When Ca2TiSnO6 (P4mm) is calculated with rVV10, the conduction-band effective mass is 0.44 m₀.
When hexagonal SnNbS2 (P63/mmc, #194) is calculated with r²SCAN, the unit-cell parameter a is 3.339 angstrom, the lattice constant c is 17.41 angstrom, the crystal density is 5.447 g/cm3, the average nearest-neighbor distance ⟨dNN⟩ is 2.557 angstrom, the distance from niobium to the closest atom in its first coordination shell is 2.475 angstrom and the maximum first-shell bond length around niobium is 2.475 angstrom. When it is measured, a = 3.324, c = 17.37 Å (hexagonal, Sn-intercalated NbS2) and the density is 5.51 g/cm³ (X-ray density, X-ray powder diffraction).
When orthorhombic RuMn3La4Si4 (Pmm2, #25) is calculated with GGA-PBE (remark: doubtful: it includes the strain energy of another functional's geometry), the heat of formation is -0.55 eV per atom.
We ran r²SCAN on trigonal CuMgO2 (P3m1, #156) (remark: doubtful: it includes the strain energy of another functional's geometry) and found that its heat of formation is -1.72 eV per atom.
When rhombohedral Ta2LiNaO6 (R32, #155) is calculated with GGA-PBE, the crystal density is 7.038 g/cm3, the average nearest-neighbor distance ⟨dNN⟩ is 2.034 angstrom, the unit-cell parameter a is 5.390 angstrom, the lattice constant c is 13.72 angstrom and the avg. NN distance at the Na site (12 neighbors) is 2.759 angstrom.
We ran r2SCAN+D3(BJ) on trigonal In4Te2SeS (P3m1, #156) (-3% biaxial strain parallel to (0001)) and found that its lowest optical-branch frequency at the BZ center (negative for an imaginary mode) is 16.07 cm-1.
When ilmenite TiMgO3 is calculated with LAK (remark: doubtful), the conduction-band effective mass is 4.00 m₀.
We ran GGA-PBE on trigonal TaSiC2 (P3m1, #156) (P3m1 site ordering, fraction of unlike pairs = 12%) and found that its energy relative to the P3m1 ordering with 25% unlike pairs is -46.21 meV per atom.
We ran GGA-PBEsol on L10 CuNi (P4/mmm) (+1% uniaxial strain along [100]) and found that its lowest optical-branch frequency at the BZ center (negative for an imaginary mode) is 202.0 cm-1.
We ran GGA-PBE on rhombohedral TiSc2BaO6 (R32, #155) and found that its unit-cell parameter a is 5.656 angstrom, its lattice constant c is 14.67 angstrom, its crystal density is 4.548 g/cm3, its average nearest-neighbor distance ⟨dNN⟩ is 1.988 angstrom, its distance from titanium to the closest atom in its first coordination shell is 1.838 angstrom and its maximum first-shell bond length around titanium is 1.838 angstrom.
When orthorhombic Ga2AlN3 (Fmm2, #42) is calculated with optB88-vdW, the conduction-band effective mass is 0.21 m₀.
When cubic WK2Cl6 (Fm-3m, #225) (+1% biaxial strain parallel to (001)) is calculated with GGA-PBE, the theoretical band gap is 0.00 eV.
We ran GGA-PBE on hexagonal HfCa3CAs2 (P-6m2, #187) and found that its heat of formation is -0.50 eV per atom.
We ran GGA-PBEsol on trigonal ZnMgSe2 (P3m1, #156) (-0.8% biaxial strain parallel to (0001)) (remark: without LO-TO splitting) and found that its highest-frequency Γ mode without LO–TO splitting is 295 cm-1.
When Ga2AlAs3 (Cm) (Cm order with 44% unlike pairs) is calculated with GGA-PBEsol, the mean atomic volume is 23.0 A^3/atom.
When tetragonal Na3Cl2Br (I4/mmm, #139) (+3% biaxial strain parallel to (110)) is calculated with GW (G0W0@PBE), the theoretical direct gap Eg,dir is 7.297 eV.